Computed values

ordered Zn₀.₂₅Cd₀.₇₅S [P6₃mc] / DFT (r2SCAN) / isotropic average of the lattice thermal conductivity tensor at 300 K 9.619 W/(m·K) / κL (⊥ c, 300 K) 9.137 W/(m·K) / phonon thermal conductivity along the c-axis at 300 K 10.58 W/(m·K) / κl,avg (300 K, no isotope scattering) 10.08 W/(m·K)
GeSi₂ [Imm2] / PET-MAD-S 1.6 (machine-learned potential) / isotropic average of the lattice thermal conductivity tensor at 300 K 81.11 W/(m·K) / κl,avg (300 K, no isotope scattering) 91.00 W/(m·K)